Task: estimate the HSE12s result for the neutral Pd_Fe defect (next to 3 Fe, 8 Ni and 1 Pd) in Fe-Pd-Ni compound Fe4PdNi7 (space group P-1, no. 2) (24 atoms/cell).
Answer: D(E) averaged from about 0.4 eV below to about 0.4 eV above EF 0.243 states/eV per atom, spin polarization near EF -17.64 %, total magnetization of the cell 36.46 μB and largest local magnetic moment (spin contribution) 3.446 μB

Task: estimate the vdW-DF2 result for Hf3Zr3C4N2 (space group P-3m1, no. 164).
Answer: D(E) averaged from about 0.4 eV below to about 0.4 eV above EF 0.195 states/eV per atom

Q: What does HSEsol give for the Ge_Al defect (site 4 of 5) in Ti-Cu-Al compound TiCuAl5 (space group R3m, no. 160) (1 in every 20 substituted)?
A: The D(E) averaged from about 0.4 eV below to about 0.4 eV above EF is 0.467 states/eV per atom.

Q: What does HSE give for Cu substituting for Cr in Cr2Ir (space group Fd-3m) (1 in 16)?
A: The D(E) averaged from about 0.4 eV below to about 0.4 eV above EF is 0.500 states/eV per atom.

Q: What does HSE give for the C_N defect (next to 3 Ca, 2 Hf and 1 Ta) in Ca2HfTaN4 (calcium hafnium tantalum nitride) (space group P2/m, no. 10) (1 in every 16 substituted)?
A: The D(E) averaged from about 0.4 eV below to about 0.4 eV above EF is 0.145 states/eV per atom.

Task: estimate the r2SCAN+SOC result for the Ca-Pd-Cu compound CaPd6Cu6 (space group C2/m, no. 12).
Answer: D(E) averaged from about 0.4 eV below to about 0.4 eV above EF 0.341 states/eV per atom

Q: What does LDA give for a neutral Ga-on-Sc antisite in ScTi2Ga4 (space group I4/mmm) (28-atom cell)?
A: The D(E) averaged from about 0.4 eV below to about 0.4 eV above EF is 0.782 states/eV per atom.

Q: What does r2SCAN+SOC give for W substituting for V in VNi2Ga (space group Fm-3m) (1 in 8)?
A: The D(E) averaged from about 0.4 eV below to about 0.4 eV above EF is 0.827 states/eV per atom.

Task: estimate the r²SCAN result for the Au-Cu-Sn compound Au2CuSn3 (space group Cmcm, no. 63).
Answer: D(E) averaged from about 0.4 eV below to about 0.4 eV above EF 0.354 states/eV per atom

Q: What does r²SCAN give for the Ta_Nb defect (site 2 of 5) in Nb5CrCN5 (space group Pm, no. 6) (1 in every 10 substituted) (remark: not the ground state)?
A: The D(E) averaged from about 0.4 eV below to about 0.4 eV above EF is 0.371 states/eV per atom, the spin polarization near EF is 6.23 %, the total magnetization of the cell is 6.055 μB and the largest local magnetic moment (spin contribution) is 2.765 μB.

Task: estimate the HSE03 result for the In_Sc defect (8-fold site) in Sc5Sb3S (space group P6_3/mcm, no. 193) (x_In = 5%).
Answer: D(E) averaged from about 0.4 eV below to about 0.4 eV above EF 0.580 states/eV per atom

Q: What does HSE give for the neutral Ag_Pt defect in Ca-Pt-Ag compound CaPt4Ag (space group F-43m, no. 216) (24 atoms/cell)?
A: The D(E) averaged from about 0.4 eV below to about 0.4 eV above EF is 0.444 states/eV per atom.

Task: estimate the r2SCAN+SOC result for the neutral V_Nb defect in Nb-W-Mo compound NbWMo2 (space group P4/mmm, no. 123) (32 atoms/cell).
Answer: D(E) averaged from about 0.4 eV below to about 0.4 eV above EF 0.612 states/eV per atom

Task: estimate the GGA-PBEsol result for the Ti-Pd-Zn compound Ti4Pd4Zn (space group I4/mmm, no. 139).
Answer: D(E) averaged from about 0.4 eV below to about 0.4 eV above EF 0.932 states/eV per atom

Q: What does optB88-vdW give for A15 Ta3Au?
A: The D(E) averaged from about 0.4 eV below to about 0.4 eV above EF is 1.121 states/eV per atom.

Q: What does N12 give for the Sc_Ti defect in Ti-Rh-Cu compound TiRhCu4 (space group F-43m, no. 216) (1 in every 4 substituted)?
A: The D(E) averaged from about 0.4 eV below to about 0.4 eV above EF is 0.659 states/eV per atom.